Simulation summary

r2SCAN+SOC predicts that hexagonal YGaO3 in P63cm has a spin splitting of the valence band of 3 meV and an energy separation of the spin-split conduction bands of 0.00 meV.
r2SCAN+SOC gives Cs3Cu5O4 in P2_1/c a spin splitting of the valence band of 0.00 meV, a spin-splitting parameter α of the valence band of 0.00 eV Å, an energy separation of the spin-split conduction bands of 0.00 meV and a conduction-band spin-splitting coefficient α of 0.00 eV Å.
r2SCAN+SOC predicts that Li6BrCl5 in C2/m has a spin splitting of the valence band of 0.00 meV, a spin-splitting parameter α of the valence band of 0.00 eV Å, an energy separation of the spin-split conduction bands of 0.00 meV and a conduction-band spin-splitting coefficient α of 0.00 eV Å.
r2SCAN+SOC gives BaSr2PbCl8 in Pmmm a spin splitting of the valence band of 0.00 meV, a spin-splitting parameter α of the valence band of 0.00 eV Å, an energy separation of the spin-split conduction bands of 0.00 meV and a conduction-band spin-splitting coefficient α of 0.00 eV Å.
r2SCAN+SOC predicts that C9H13Cl2NO2 in P21 has a spin splitting of the valence band of 1 meV and an energy separation of the spin-split conduction bands of 1 meV.
r2SCAN+SOC gives LiAuIn2Se4 in I-42m a spin splitting of the valence band of 21 meV, a spin-splitting parameter α of the valence band of 0.67 eV Å, an energy separation of the spin-split conduction bands of 9 meV and a conduction-band spin-splitting coefficient α of 0.59 eV Å.
r2SCAN+SOC gives Li8SnO6 in R-3 a spin splitting of the valence band of 0.00 meV, a spin-splitting parameter α of the valence band of 0.00 eV Å, an energy separation of the spin-split conduction bands of 0.00 meV and a conduction-band spin-splitting coefficient α of 0.00 eV Å.
r2SCAN+SOC gives NaCdSe in P-1 a spin splitting of the valence band of 0.00 meV, a spin-splitting parameter α of the valence band of 0.00 eV Å, an energy separation of the spin-split conduction bands of 0.00 meV and a conduction-band spin-splitting coefficient α of 0.00 eV Å.